Simulation summary

compound; symmetry; case; functional; remark; result
A15 Mo3Sn; Pm-3n; Cd substituting for Sn, 1 in 8; DFT-PBEsol; -; density of states within about 0.4 eV of the Fermi level 0.565 states/eV per atom
Ti4AgC3; P63/mmc; B substituting for C (site 2 of 2), 5.56% B; HSEsol; -; density of states within about 0.4 eV of the Fermi level 0.329 states/eV per atom
Sn2GeC; C2/m; -; DFT-PBEsol; -; density of states within about 0.4 eV of the Fermi level 0.167 states/eV per atom
V5Se4; I4/m; Zr(V) center (12-fold site), site fraction 1/15; DFT-PBEsol; -; density of states within about 0.4 eV of the Fermi level 0.725 states/eV per atom
LaVN2; P3_1; P(N) center, site fraction 1/18; mBEEF; -; density of states within about 0.4 eV of the Fermi level 0.616 states/eV per atom
Hf4InSn; P4/mcc; Ta(Hf) center, site fraction 1/16; hybrid DFT (HSE06); -; density of states within about 0.4 eV of the Fermi level 0.444 states/eV per atom
BaZn2Ga6; P4/mmm; Li(Ga) center (10-fold site), site fraction 1/24; DFT (r2SCAN); -; density of states within about 0.4 eV of the Fermi level 0.308 states/eV per atom
TaMnNi14; P4/mmm; -; HLE17; -; "density of states within about 0.4 eV of the Fermi level 1.052 states/eV per atom; spin polarisation near the Fermi level -54.36 %; largest spin moment on one atom 3.966 μB"
PuCo2; Fd-3m; Ru(Co) center, 25% Ru-doped; DFT (LDA); doubtful; "density of states within about 0.4 eV of the Fermi level 2.327 states/eV per atom; spin polarisation near the Fermi level 64.01 %; net spin moment of the cell 7.006 μB; largest spin moment on one atom 4.586 μB"
Mn2AlB2 MAB phase; Cmmm; Cr(Al) center, site fraction 1/5; DFT (r2SCAN); -; "density of states within about 0.4 eV of the Fermi level 0.441 states/eV per atom; spin polarisation near the Fermi level 37.06 %; net spin moment of the cell 7.982 μB; largest spin moment on one atom 2.243 μB"
Cr; Pm-3n; Sc(Cr) center (12-fold site), site fraction 1/32; DFT (LDA); -; density of states within about 0.4 eV of the Fermi level 0.952 states/eV per atom
Y2AgGe2; P4/mbm; -; DFT (r2SCAN); -; density of states within about 0.4 eV of the Fermi level 0.402 states/eV per atom
Zr5Ir3; P6_3/mcm; -; TASK; -; density of states within about 0.4 eV of the Fermi level 0.756 states/eV per atom
Ru6Pt; P-3m1; Ni(Pt) center, 25% Ni-doped; hybrid DFT (HSE06); -; density of states within about 0.4 eV of the Fermi level 0.687 states/eV per atom
Ni3In7; Im-3m; -; r2SCAN+rVV10; -; density of states within about 0.4 eV of the Fermi level 0.270 states/eV per atom
CdI2-type PdTe2; -; Re(Pd) center, site fraction 1/9; HSE12; -; density of states within about 0.4 eV of the Fermi level 0.338 states/eV per atom
Sc6Ag5Bi; C2/m; Nb(Sc) center (next to 6 Ag, 2 Bi and 6 Sc), site fraction 1/12; BEEF-vdW; -; density of states within about 0.4 eV of the Fermi level 0.980 states/eV per atom
filled skutterudite BaFe4Sb12; -; -; r2SCAN+SOC; -; "density of states within about 0.4 eV of the Fermi level 0.443 states/eV per atom; largest spin moment on one atom 0.826 μB; largest orbital moment on one atom, in size 0.050 μB"
HfZr2Co3; P-3m1; -; DFT (r2SCAN); -; "density of states within about 0.4 eV of the Fermi level 0.530 states/eV per atom; spin polarisation near the Fermi level 59.18 %"
V2Al; I4/mmm; -; DFT-PBEsol; -; density of states within about 0.4 eV of the Fermi level 0.997 states/eV per atom
Ba2Pt3Zn6; P-62m; -; HISS; -; density of states within about 0.4 eV of the Fermi level 0.322 states/eV per atom
AgRh5Se8; F-43m; -; vdW-DF3-opt2; -; density of states within about 0.4 eV of the Fermi level 0.562 states/eV per atom
NbRuCo4; F-43m; Al substituting for Co, 1 in 16; hybrid DFT (HSE06); doubtful: the cells may be in different spin or electronic states, so their differences needn't come from the stated change; "density of states within about 0.4 eV of the Fermi level 0.374 states/eV per atom; spin polarisation near the Fermi level -54.29 %; net spin moment of the cell 31.87 μB; largest spin moment on one atom 2.216 μB"
Ru2RhAl3; P-3m1; V(Al)^0 center (next to 2 Rh and 6 Ru), cell size N_atoms = 36; DFT (r2SCAN); -; density of states within about 0.4 eV of the Fermi level 0.649 states/eV per atom
La2PtGe3; Pmm2; Sr(La) center (next to 8 Ge and 4 Pt), site fraction 1/8; hybrid DFT (HSE06); -; density of states within about 0.4 eV of the Fermi level 0.311 states/eV per atom
ZrTi3N2; Amm2; neutral Ti-on-Zr antisite, 24-atom cell; BEEF-vdW; -; density of states within about 0.4 eV of the Fermi level 0.560 states/eV per atom
W2V2S5Se3; P3m1; F(i)^0 center, cell size N_atoms = 36; HSE06+D3(BJ); -; "density of states within about 0.4 eV of the Fermi level 0.066 states/eV per atom; spin polarisation near the Fermi level -24.60 %; net spin moment of the cell 4.889 μB; largest spin moment on one atom 1.113 μB"
Ga2AlN2P; P63mc; Sb substituting for P, 1 in 6; optB88-vdW; -; density of states within about 0.4 eV of the Fermi level 0.079 states/eV per atom
MoFe3Ir12; P4/mmm; -; DFT-PBEsol; not the ground state; "density of states within about 0.4 eV of the Fermi level 1.076 states/eV per atom; spin polarisation near the Fermi level 11.65 %; shear modulus (Hill average) 196.2 GPa; Young's modulus (Hill average) 473.5 GPa; elastic constant C11 471.6 GPa; elastic constant C12 168.6 GPa"
Ti2In5; P4/mbm; -; DFT-PBEsol; -; density of states within about 0.4 eV of the Fermi level 0.669 states/eV per atom
Mo3Zn; Pm-3n; V(Mo)^0 center, cell size N_atoms = 32; hybrid DFT (HSE06); -; density of states within about 0.4 eV of the Fermi level 0.505 states/eV per atom
Ca3TlN; Pm-3m; V(Ca)^0 center, cell size N_atoms = 40; hybrid DFT (HSE06); -; density of states within about 0.4 eV of the Fermi level 0.526 states/eV per atom